PBEsol+D3 predicts that monoclinic Al2B4P5N (No. 8) (remark: doubtful: it includes the strain energy of another functional's geometry) has a mixing enthalpy with respect to P31m Al6P5N and P31m B6P5N of 76.69 meV/atom.

PBEsol+D3 predicts that triclinic Al4B2P5N (No. 1) (remark: doubtful: it includes the strain energy of another functional's geometry) has a mixing enthalpy with respect to P31m Al6P5N and P31m B6P5N of 75.71 meV/atom.